Simulation summary

[r²SCAN] C (carbon) (space group Fd3̄m), (N_{C}–S_{C}) defect complex, charge +1, C3v symmetry, atom: the defect's N, with 3 C as neighbours: on-site force constant along the stiffest axis (all other atoms fixed) = 53.8 eV/Å², self-force constant along the middle principal axis with the rest of the lattice frozen = 51.8 eV/Å², smallest eigenvalue of the on-site force-constant matrix with all other atoms held fixed = 29.9 eV/Å²
[r²SCAN] m-zirconia, (C_{O}–Si_{Zr}) defect complex, charge +2, at a 3-fold site of O, C1 symmetry, atom: the defect's Si, with 4 O and 1 C as neighbours: on-site force constant along the stiffest axis (all other atoms fixed) = 38.0 eV/Å², self-force constant along the middle principal axis with the rest of the lattice frozen = 28.5 eV/Å², smallest eigenvalue of the on-site force-constant matrix with all other atoms held fixed = 18.0 eV/Å²
[r²SCAN] monoclinic HfO2 (space group P21/c), Al on Hf's site next to N on O's site, charge +3, at a 3-fold site of O, C1 symmetry, atom: the defect's Al, with 4 O and 1 N as neighbours: on-site force constant along the stiffest axis (all other atoms fixed) = 29.3 eV/Å², self-force constant along the middle principal axis with the rest of the lattice frozen = 21.5 eV/Å², smallest eigenvalue of the on-site force-constant matrix with all other atoms held fixed = 15.7 eV/Å²
[r²SCAN] c-silicon, (C_{Si}–Pt_{Si}) defect complex, charge 0, C3v symmetry, atom: the defect's C, with 3 Si and 1 Pt as neighbours: on-site force constant along the stiffest axis (all other atoms fixed) = 14.7 eV/Å², self-force constant along the middle principal axis with the rest of the lattice frozen = 13.9 eV/Å², smallest eigenvalue of the on-site force-constant matrix with all other atoms held fixed = 11.6 eV/Å²